Computed values

1. slab model of the tetragonal ZrO2 (101) surface (P42/nmc, free-standing, 6 cation layers), indexed on a 3.6 × 3.6 × 5.2 Å cell, with 2 H2O taken up on each face, doped with 1 La for Zr and 1 interstitial H per 45 Å² cell, dopants in the middle layers: r²SCAN+rVV10 (remark: not checked against measurements) average effective coordination number of La 7.7, average La bond length 2.445 Å, average q_Bader(La) 2.16 e, d_min(La–H) 3.09 Å, mean Δ(bond vector) far from dopants 0.06 Å